Computed values

DD-PBE0 on HSE06 geometries predicts that substitutional magnesium on the hafnium site paired with substitutional fluorine on the oxygen site in monoclinic hafnium oxide (P2_1/c) (charge 0, spin 1/2, on the O site with 3 Hf at a mean 2.08 Å, about C1 symmetry, nucleus: O with 1 Mg at 2.17 Å and 2 Hf at 2.17 to 2.23 Å, with the most spin) (remark: this charge is never the stable one) has an isotropic ¹⁷O hyperfine coupling a of -42.1 MHz, an axial ¹⁷O hyperfine coupling b (A∥ = a + 2b) of -125 MHz, a quadrupole coupling eQVzz/h of ¹⁷O of -14.8 MHz and a net spin on the atom (in its Voronoi cell) of 0.847 electrons.
PBEsol on HSE06 geometries gives F on O's site next to Ge on Al's site in α-Al2O3 (R-3c) (charge -1, spin 1/2, about C1 symmetry, nucleus: O with 4 Al at 1.88 to 1.96 Å, 2.91 Å from the atom with the most spin) (remark: this charge is never the stable one) an isotropic ¹⁷O hyperfine coupling a of -63.5 MHz, an axial ¹⁷O hyperfine coupling b (A∥ = a + 2b) of -5.18 MHz, a quadrupole coupling eQVzz/h of ¹⁷O of 2.44 MHz and a net spin on the atom (in its Voronoi cell) of 0.056 electrons.